First-principles data

r2SCAN predicts that the Sn_Ge–F_i center in Ge (+1 charge state, lattice parameters fixed at experimental values) has an average Bader charge of 2 Ge atoms 4.0 Å from the defect center of 0.00 e, an average Bader charge of 2 Ge atoms 4.3 Å from the defect center of 0.01 e, an average Bader charge of 3 Ge atoms 4.4 Å from the defect center of 0.00 e, a net Bader charge of one germanium atom located 4.5 Å from the centre of the defect of 0.01 e, a net Bader charge of one germanium atom located 4.6 Å from the centre of the defect of 0.01 e and a net Bader charge of one germanium atom located 4.8 Å from the centre of the defect of 0.01 e.